First-principles data

When silicon-site nickel in Ca2Ir3Si (R-3m) (1 out of 4) is calculated with HSE03+SOC, the electronic density of states near the Fermi level (within about 0.4 eV) is 0.551 states/eV per atom.
When Mn3Ni (P63/mmc) is calculated with r2SCAN meta-GGA, the volume is 10.3 Å³ per atom.
We ran HSE06 hybrid DFT on the neutral hydrogen interstitial in Sc4GaAl3N8 (Cm) (32-atom supercell, referenced to the pure elements) (remark: doubtful: it includes the strain energy of another functional's geometry) and found that its energy of formation is 2.24 eV.
When tellurium-site antimony (site 2 of 2) in Pt3SSe3Te2 (Cm) (1 out of 12) is calculated with HSE06+D3(BJ), the substitution energy is -0.16 eV.
We ran GGA-PBEsol on paramontroseite VO2 (100) (Pnma) (t_film = 13.9 Å) and found that its magnetic moment is 0.33 μB per atom.
We ran WC on cobalt-site gold (site 2 of 3) in CoFe (P-3m1) (1 out of 18) and found that its electronic density of states near the Fermi level (within about 0.4 eV) is 0.902 states/eV per atom, its spin polarization near EF is -59.37 %, its total spin moment ms of the cell is 76.5 μ_B and its largest single-site spin moment (m_max) is 2.651 μ_B.
We ran HSE06 hybrid DFT on Ti3WNi2 (110) (P4/mmm) (t_film = 8.7 Å) and found that its work function φ is 4.38 eV.
We ran r2SCAN+rVV10 on TiWCr2N2 (110) (P4mm) (t_film = 6.2 Å) and found that its specific surface energy is 2.57 J m⁻².
We ran HSE06 hybrid DFT on Cu4Al (101) (I4/m) (t_film = 9.2 Å) and found that its calculated band gap is 0.00 eV.
When B-type Lu2O3 (100) (t_film = 11.2 Å) is calculated with HSE06 hybrid DFT, the specific surface energy is 1.26 J m⁻².
When nitrogen-site chlorine in pyrite-type GeN2 (Pa-3) (12.5% Cl-doped) is calculated with EV93, the calculated widest gap in the density of states around EF is 1.443 eV and the calculated HOMO-LUMO energy gap ΔEHL is 1.443 eV.
When Ni8Pd2Al5Ga (I4/mmm) is calculated with GGA-PBEsol, the volume is 11.9 Å³ per atom.
We ran r2SCAN meta-GGA on manganese-site iron in Cs2MnSnTe4 (P-1) (1 out of 4) and found that its total spin moment ms of the cell is 19 μ_B and its largest single-site spin moment (m_max) is 4.504 μ_B.
We ran GGA-PBEsol on K2TaNbO6 (Fm-3m) and found that its incompressibility is 196 GPa.
We ran PET-MAD-S 1.6 (machine-learned potential) on gallium-site indium (site 2 of 2) in Ga4Al3P7 (Imm2) (1 out of 8) and found that its substitution energy is 0.43 eV.
We ran GGA-PBEsol on Cu2In2Sb (100) (C2/m) (t_film = 4.3 Å) and found that its specific surface energy is 0.67 J m⁻².
When Ti4CoZn3 (P4/mmm) is calculated with r2SCAN meta-GGA, the single-crystal elastic constant C33 is 156.5 GPa, the single-crystal elastic constant C44 is 19.98 GPa, the Poisson's ratio νH in the Hill approximation is 0.394, the polycrystalline longitudinal elastic wave velocity vl is 5.330 km/s, the transverse wave speed cT in a polycrystalline solid is 2.228 km/s and the Debye temperature derived from elastic moduli is 307.1 K.
When Ta5Pd (P4/mmm) is calculated with GGA-PBEsol, the electronic density of states near the Fermi level (within about 0.4 eV) is 0.962 states/eV per atom.
When Cd4Hg2S5Te (C222) is calculated with r2SCAN meta-GGA, the lattice parameter a is 6.027 angstrom, the b is 17.90 angstrom and the cell parameter along the c axis is 6.022 angstrom.
When BaRuTeO6 (P312) is calculated with HISS, the volume is 15.1 Å³ per atom.
When iodine-site tellurium (site 1 of 2) in BaSrTl2I6 (R3) (16.7% Te-doped) is calculated with HLE16, the calculated widest gap in the density of states around EF is 3.505 eV and the calculated HOMO-LUMO energy gap ΔEHL is 0.000 eV.
When gallium-site zinc in Mo4GaSe8 (F-43m) (1 out of 4) is calculated with r2SCAN meta-GGA, the electronic density of states near the Fermi level (within about 0.4 eV) is 0.403 states/eV per atom, the spin polarization near EF is -38.08 %, the total spin moment ms of the cell is 5 μ_B and the largest single-site spin moment (m_max) is 0.284 μ_B.
We ran DFT-LDA on the (010) surface of ZrGeO4 (P21/c) (7.0 Å film) (remark: doubtful: it includes the strain energy of another functional's geometry) and found that its specific surface energy is 1.54 J m⁻².
When oxygen-site phosphorus in BaSr2GaO4F (I4/mcm) (1 out of 16) is calculated with GGA-PBEsol, the total spin moment ms of the cell is 1 μ_B and the largest single-site spin moment (m_max) is 0.328 μ_B.